DFT results

zinc-blende GaAs (space group F-43m), C on As's site next to a vacancy of As, charge -1, spin 1/2, about C1 symmetry, nucleus: As with 4 Ga at 2.44 to 2.51 Å, 2.48 Å from the atom with the most spin by HSE06 (remark: this charge is never the stable one; the isotropic part lacks core polarization; in a test radical the isotropic part was over 25% off the all-electron value) => isotropic ⁷⁵As hyperfine coupling a 122 MHz, axial ⁷⁵As hyperfine coupling b (A∥ = a + 2b) 18.2 MHz